manganese scandium indium bromide MnScInBr₆ (P312)
functional: r2SCAN + SOC
local orbital moment on Mn for spin quantisation along the c axis: 0.013 μB
m_orb(Mn) for M ∥ [1 −1 0]: 0.012 μB

Ba1 C4 Mg3 O12 (R32), Nd_{Ba} center
functional: r2SCAN with HSE06 band edges
remark: further charges may be stable; 4f levels left out
(−/+) charge transition level above the VBM: 5.09 eV
(−/+) charge transition level below the CBM: 1.72 eV
(2−/−) charge transition level above the VBM: 5.89 eV
(2−/−) charge transition level below the CBM: 0.92 eV
(3−/2−) charge transition level above the VBM: 6.25 eV
(3−/2−) charge transition level below the CBM: 0.56 eV

ruthenium iridium fluoride RuIrF₆ (R-3)
functional: r2SCAN
absolute value of the nuclear quadrupole coupling constant of iridium: 31.5 MHz
highest pure quadrupole resonance frequency of iridium: 15.8 MHz

manganese vanadium selenide Mn₂VSe₄ (C2/m)
functional: r2SCAN + SOC
m_orb(Mn) for M ∥ [0.31 0 1]: 0.019 μB
m_orb(V) for M ∥ [0.31 0 1]: -0.020 μB
m_orb(Mn) for M ∥ b: 0.017 μB

BaMg₃Sn₂ intermetallic (C2/m)
functional: r2SCAN + SOC
remark: The undoped crystal's own electrons and holes change the coefficient by 10 μV/K or more up to 10²¹ per cm³ at 300 K, up to 10²¹ at 600 K and up to 10²¹ at 900 K, and the second set's often at heavier doping and lower temperature too. Those values hang on the overlap, and on giving electrons and holes the same relaxation time. r2SCAN can close a real gap. HSE06 gives these bands no gap
intrinsic S at room temperature: 13 uV/K
intrinsic S at 600 K: 19 uV/K

yttrium copper zinc phosphide YCuZnP₂ (P3m1)
functional: GW (G0W0@HSE06)
theoretical bandgap energy: 0.69 eV

Y₈PdAu₂ intermetallic (C2/m)
functional: r2SCAN
Fermi-level DOS including spin-orbit effects: 0.75 per eV per atom

manganese zirconium tin oxide MnZrSnO₆ (P4₂nm)
functional: r2SCAN + SOC
local orbital moment on Mn for spin quantisation along the c axis: -0.015 μB
orbital moment of Mn for a-axis magnetisation: -0.018 μB

Ta₄Ir intermetallic (I4/m)
functional: r2SCAN
Vzz at the Ir nucleus: 22.1 ×10²¹ V/m²
ηQ(Ir): 0.00

B1 Cl2 O3 Rb1 Zn2 (R32), temperature: 300 K
functional: r2SCAN
lattice thermal conductivity: 1.3 W/(m·K)
lattice thermal conductivity κ_pure of isotopically pure material: 1.3 W/(m·K)
κ_lat (grain size 100 nm): 1.2 W/(m·K)
lattice contribution to the thermal diffusivity: 0.89 mm²/s
heat-capacity-weighted anharmonic phonon linewidth as a percentage of frequency: 4.0

samarium gold germanide SmAuGe (P6₃mc), 197Au Mössbauer spectroscopy
functional: r2SCAN
Au quadrupole splitting: 3.35 mm/s
Vzz at the Au nucleus: 31.6 ×10²¹ V/m²
ηQ(Au): 0.00

cubic Cs₂TeCl₆(110)/cubic PbSe(110) heterointerface
functional: r2SCAN+rVV10 with HSE06 band edges
remark: this method missed its lab check
conduction band step from PbSe to Cs₂TeCl₆: 0.86 eV

calcium iridium oxide Ca₂IrO₄ (Pbca)
functional: r2SCAN shifted to the HSE06 gap
index of refraction n for 589 nm light: 1.21

Si2 Te1 (Cmcm), p-type transport
functional: HSE06 + SOC
S (300 K, doping 1e+18 cm⁻³): 1 uV/K

Mg₆AgAu intermetallic (P-6m2), 197Au Mössbauer spectroscopy
functional: r2SCAN
Au quadrupole splitting: -0.64 mm/s
Vzz at the Au nucleus: -6.05 ×10²¹ V/m²
ηQ(Au): 0.00

nickel vanadium selenide NiVSe₄ (P2/m)
functional: r2SCAN + SOC
m_orb(Ni) for M ∥ [−0.47 0 1]: 0.023 μB
m_orb(V) for M ∥ [−0.47 0 1]: -0.029 μB
m_orb(Ni) for M ∥ [1 0 0.64]: 0.014 μB
m_orb(V) for M ∥ [1 0 0.64]: -0.028 μB